Crystal  Case  Method  Remark  Result
substitutional N on an O site with added H near the amorphous HfO2/amorphous In3GaZn2O8 interface  2.6 Å from interface 1 on the amorphous In3GaZn2O8 side  hybrid DFT (HSE06)  one site in one model; a metastable level; the glass itself may hold the carrier; the passivant doesn't stay bonded at the defect; a nearby site is lower; a lower state of another sort isn't counted; includes a wider rearrangement of the stack; this method missed its lab check  trap energy ET − EV for the +5/+4 transition, with respect to the a-In3GaZn2O8 valence band 1.90 eV
cyclo[C(CHCH3)CHCHCHCH] species on mixed Ni/Si-terminated NiSi(010) (indexed in the b < a < c cell)  -  rev-vdW-DF2  this method missed its lab check on binding energies  ΔG of adsorption at 200 °C and a pressure of 10 Pa, harmonic adsorbate model -1.59 eV; ΔG of adsorption at 300 °C and a pressure of 10 Pa, harmonic adsorbate model -1.27 eV; ΔG of adsorption at 400 °C and a pressure of 10 Pa, harmonic adsorbate model -0.96 eV
dissociative electron ionisation of an isolated SbCl2(NiPr2) molecule into SbCl(NiPr2)⁺, atomic chlorine and 2 outgoing electrons  -  B2GP-PLYP-D3(BJ)//ωB97X-D3(BJ)  not checked against measurements  0 K thermochemical threshold energy 9.95 eV
monoclinic HfO2(001) hydroxylated to 7.6 bridged OH groups/nm²  N atom (in C8H24N4Ta; bonded to 2 C and Ta; one of 2 alike) of the adsorbed product of the step O-H* + Ta(NMe2)5 → O-Ta(NMe2)4* + HNMe2, surface coverage 0.95 nm⁻²  r²SCAN ΔSCF on r²SCAN+rVV10 geometries  not checked against measurements; the product may have lower forms  N 1s BE shift, ref. N bonded to 2 C and Ta in gaseous Ta(NMe2)5, averaged over 5 such atoms -0.07 eV; initial-state N 1s binding energy shift vs. N bonded to 2 C and Ta in gas-phase Ta(NMe2)5, mean of 5 such atoms 0.88 eV; final-state (screening) part of the N 1s shift relative to N bonded to 2 C and Ta in gaseous Ta(NMe2)5, a mean over 5 such atoms -0.95 eV